1. Cd₂Ti₄N₃ (P6₃mc, #186): DFT-r2SCAN cell volume per atom 12.7 Å³ per atom
2. MnAl₇Nb₈O₃₁F (P1, #1): DFT-r2SCAN (remark: the magnetic order is undecided) largest atomic magnetic moment 3.87 μ_B, saturation magnetization 0.10 T, energy gain of the FM state over the most stable alternative spin configuration 0.0 meV per magnetic atom
3. HfMoCo₂Si₂ (Pmc2₁, #26), (102) facet: DFT-r2SCAN ΔE_ads of undissociated N₂ at the r²SCAN level -0.76 eV
4. La₂Hf₃Te₂ (I4/mmm, #139): DFT-r2SCAN γ (most stable face and termination) 0.30 J/m², Φ (lowest-energy face, lowest-energy termination) 3.54 eV
5. Ca₄Y₂WO₈F₄ (P1̄, #2): r2SCAN+rVV10 bulk modulus B 120 GPa
6. NaMgAl3TiSi2O12 (C2): DFT-HSE06 calculated band gap 5.37 eV
7. YOsIr (Amm2, #38), (102) facet: DFT-r2SCAN surface formation energy 2.21 J/m²
8. CaPt (P2₁3, #198): DFT-r2SCAN crystal density 8.99 g/cm^3, cohesive energy E_c 4.64 eV per atom